Computed values

crystal  space group  functional  result
Ba2Pd2Ga  R-3m  r2SCAN+rVV10  abs(CQ) for Pd 119 MHz; highest NQR transition frequency for Pd 35.7 MHz; electric field gradient Vzz at Ga 8.13 ×10²¹ V/m²; Ga-site field-gradient asymmetry parameter 0.00; abs(CQ) for Ga 33.6 MHz; highest NQR transition frequency for Ga 16.8 MHz
Ga6PtRuBa2  R-3m, rhombohedral  r²SCAN  abs(CQ) for Ru 9.24 MHz; highest NQR transition frequency for Ru 2.77 MHz; electric field gradient Vzz at Pt 8.37 ×10²¹ V/m²; Pt-site field-gradient asymmetry parameter 0.00
Mo2IrB2  P4/mbm  r²SCAN  abs(CQ) for Ir 100 MHz; highest NQR transition frequency for Ir 50.2 MHz; electric field gradient Vzz at B -0.18 ×10²¹ V/m²
AuHf2C  P63/mmc, hexagonal  r²SCAN  abs(CQ) for Au 570 MHz; highest NQR transition frequency for Au 285 MHz; electric field gradient Vzz at C 0.05 ×10²¹ V/m²
AlIrZr  Pnma, orthorhombic  r²SCAN  abs(CQ) for Ir 550 MHz; highest NQR transition frequency for Ir 302 MHz
AuLa2O4  I4/mmm, tetragonal  r²SCAN  abs(CQ) for Au 436 MHz; highest NQR transition frequency for Au 218 MHz
AuLaO2  P63/mmc, hexagonal  r²SCAN  abs(CQ) for Au 584 MHz; highest NQR transition frequency for Au 292 MHz
Hg2K2Br5  C2/m, monoclinic  r2SCAN+rVV10  abs(CQ) for Hg 217 MHz; highest NQR transition frequency for Hg 114 MHz
Ga6IrSc2  Cmmm, orthorhombic  r²SCAN  abs(CQ) for Ir 243 MHz; highest NQR transition frequency for Ir 131 MHz
HgPtCs2H6  P-3m1, trigonal  r²SCAN  abs(CQ) for Hg 121 MHz; highest NQR transition frequency for Hg 60.3 MHz
OsNa2Br6  P21/c, monoclinic  r2SCAN+rVV10  abs(CQ) for Os 712 MHz; highest NQR transition frequency for Os 357 MHz
Ir4NiW3  I4/mmm, tetragonal  r²SCAN  abs(CQ) for Ir 9.17 MHz; highest NQR transition frequency for Ir 4.71 MHz
AuNiSe4  P2/m, monoclinic  r²SCAN  abs(CQ) for Au 315 MHz; highest NQR transition frequency for Au 161 MHz
Sr2AmOsO6  P21/c  r²SCAN  abs(CQ) for Os 119 MHz; highest NQR transition frequency for Os 64.5 MHz
BaIrAl3  Imma  r²SCAN  abs(CQ) for Ir 244 MHz; highest NQR transition frequency for Ir 138 MHz
Ga3AuBa  I4mm, tetragonal  r²SCAN  abs(CQ) for Au 68.6 MHz; highest NQR transition frequency for Au 34.3 MHz
Ir2LaB2  Fddd, orthorhombic  r²SCAN  abs(CQ) for Ir 462 MHz; highest NQR transition frequency for Ir 243 MHz
HgBiN  C2/m, monoclinic  r2SCAN+rVV10  abs(CQ) for Hg 429 MHz; highest NQR transition frequency for Hg 215 MHz
La2IrPt3Sb4  P-4m2  r²SCAN  abs(CQ) for Ir 304 MHz; highest NQR transition frequency for Ir 152 MHz
Ir3ScB2  P6/mmm, hexagonal  r²SCAN  abs(CQ) for Ir 116 MHz; highest NQR transition frequency for Ir 66.4 MHz; electric field gradient Vzz at B 0.10 ×10²¹ V/m²; abs(CQ) for B 0.097 MHz; highest NQR transition frequency for B 0.048 MHz
Ir3LuB2  P6/mmm, hexagonal  r²SCAN  abs(CQ) for Ir 344 MHz; highest NQR transition frequency for Ir 179 MHz; electric field gradient Vzz at B -0.35 ×10²¹ V/m²; abs(CQ) for B 0.346 MHz; highest NQR transition frequency for B 0.173 MHz
RhOsEuSi2  I-4m2, tetragonal  r²SCAN  abs(CQ) for Os 197 MHz; highest NQR transition frequency for Os 98.5 MHz
PuAuCsTe3  P21/m, monoclinic  r2SCAN+rVV10  abs(CQ) for Au 105 MHz; highest NQR transition frequency for Au 57.6 MHz
Au4Hf  I4/m, tetragonal  r²SCAN  abs(CQ) for Au 60.0 MHz; highest NQR transition frequency for Au 31.2 MHz
IrNi4La2Ge3  P-4m2, tetragonal  r²SCAN  abs(CQ) for Ir 36.9 MHz; highest NQR transition frequency for Ir 18.5 MHz
CrMn2CoN  P4/mmm  r²SCAN  abs(CQ) for Mn 52.5 MHz; highest NQR transition frequency for Mn 15.7 MHz; electric field gradient Vzz at Co -3.36 ×10²¹ V/m²; Co-site field-gradient asymmetry parameter 0.00; abs(CQ) for Co 34.2 MHz; highest NQR transition frequency for Co 7.32 MHz
GaZn2AuBa  I4mm, tetragonal  r²SCAN  abs(CQ) for Au 153 MHz; highest NQR transition frequency for Au 76.4 MHz
double perovskite IrMgEu2O6  -  r²SCAN  abs(CQ) for Ir 158 MHz; highest NQR transition frequency for Ir 87.8 MHz
Hf4IrPd  P4/mcc  r²SCAN  abs(CQ) for Ir 363 MHz; highest NQR transition frequency for Ir 181 MHz
AuIrMg2  I4/mmm, tetragonal  r²SCAN  abs(CQ) for Ir 348 MHz; highest NQR transition frequency for Ir 174 MHz; electric field gradient Vzz at Au 23.0 ×10²¹ V/m²; Au-site field-gradient asymmetry parameter 0.00; abs(CQ) for Au 304 MHz; highest NQR transition frequency for Au 152 MHz
IrRh3Ca2Sb4  P-4m2, tetragonal  r²SCAN  abs(CQ) for Ir 97.9 MHz; highest NQR transition frequency for Ir 48.9 MHz
AuPd6Zr  P4/mmm, tetragonal  r²SCAN  abs(CQ) for Au 21.5 MHz; highest NQR transition frequency for Au 10.7 MHz